Simulation summary

| Formula | Case | Functional | Remark | Result |
|---|---|---|---|---|
| amorphous In-Ga-Zn-O (In:Ga:Zn = 3:1:1) | hydroxyl's O at interstitial H (charge +1) | r2SCAN with half a core hole | such values missed their lab check; a learned potential made the glass; some sites aren't minima in HSE06; some sites include a lasting rearrangement of the glass | mean O K-edge XAS centroid shift over 32 sites, relative to the same atom in the defect-free structure 1.45 eV; defect-induced shift of the O K-edge XAS centroid for the same atom (lowest of 32 sites) 1.09 eV; maximum signed shift among 32 sites of the O K-edge NEXAFS centroid from that of the same atom in the defect-free cell 2.04 eV; 1σ(ΔE_centroid) for O K-edge absorption over 32 sites 0.22 eV; shift of the intensity-weighted mean energy of the oxygen K-edge absorption from the same atom's defect-free value, averaged across the 5 sites where the absorber is bound to 2 In and 1 Zn 1.51 eV; averaged shift in the mean absorption energy of the O K edge relative to the same atom without the defect, 13 sites bonded to 3 In 1.44 eV |
| AlN (aluminium nitride) | nearest-neighbor V_{Al}–S_{N} pair, charge -1, spin 1/2, about C1 symmetry, nucleus: S with 3 Al at 2.21 to 2.24 Å, part of the defect, 3.0 Å from the atom with the most spin | r2SCAN on HSE06 geometries | - | ³³S NQCC 3.87 MHz; atomic spin population (Voronoi partitioning) 0.045 electrons |